First-principles data

Calculations on hexagonal Pd5Zn (P-62m, #189) with PBEsol yield an electronic DOS in a window of about ±0.2 eV centered on the Fermi energy of 1.404 states/eV per atom, a polycrystalline shear modulus in the Voigt-Reuss-Hill approximation of 52.02 GPa, a Young's modulus (Voigt–Reuss–Hill average) of 143.0 GPa, an elastic constant C11 of 269.9 GPa, an elastic constant C12 of 162.6 GPa and an elastic constant C13 of 140.7 GPa.
With MS-PBEl, we obtain for cubic PbWF6 (Fm-3m, #225) (in the CaWF6 lattice) (remark: doubtful: the average over energy may be far from the value at the Fermi level itself, and can even change the other way) an electronic DOS in a window of about ±0.2 eV centered on the Fermi energy of 1.950 states/eV per atom.
Calculations on Zn2Sc2Zr (I4/mmm) with PBEsol yield an electronic DOS in a window of about ±0.2 eV centered on the Fermi energy of 0.936 states/eV per atom, an intraband plasma frequency ω_p (isotropic average) of 3.568 eV, a ħω_p,ab of 3.858 eV, a Drude plasma energy ħω_p along the c axis of 2.903 eV, a direction-averaged ρλ of 14.80 10⁻¹⁶ Ω m² and an in-plane ρλ product of 13.03 10⁻¹⁶ Ω m².
With HSEsol, we obtain for cubic Laves phase ZrCr2 an electronic DOS in a window of about ±0.2 eV centered on the Fermi energy of 0.452 states/eV per atom.
With PBEsol, we obtain for tetragonal FePdCu2 (P4mm, #99) (under uniaxial strain of +2% in the [100] direction, other dimensions fixed) an electronic DOS in a window of about ±0.2 eV centered on the Fermi energy of 0.615 states/eV per atom, an average v_F of 4.216 10⁵ m/s, a spin polarization near E_F of -43.63 %, a largest local magnetic moment (spin contribution) of 2.790 μ_B, a strain energy per atom of 4.180 meV/atom and a uniaxial tensile stress (negative in compression) of 5.074 GPa.
Calculations on orthorhombic TaWRe2P4 (Fmm2, #42) with PBEsol yield an electronic DOS in a window of about ±0.2 eV centered on the Fermi energy of 0.506 states/eV per atom, a polycrystalline shear modulus in the Voigt-Reuss-Hill approximation of 96.37 GPa, a Young's modulus (Voigt–Reuss–Hill average) of 256.2 GPa, a ν (Hill average) of 0.329, a polycrystalline P-wave velocity of 5.490 km/s and a transverse wave speed c_T in a polycrystalline solid of 2.771 km/s.
Calculations on cubic Ag3Cd (Pm-3m, #221) with PBEsol yield an electronic DOS in a window of about ±0.2 eV centered on the Fermi energy of 0.266 states/eV per atom and an average v_F of 12.79 10⁵ m/s.
With LDA, we obtain for orthorhombic Ag2CuMg (Pmm2, #25) an electronic DOS in a window of about ±0.2 eV centered on the Fermi energy of 0.270 states/eV per atom and an average v_F of 10.73 10⁵ m/s.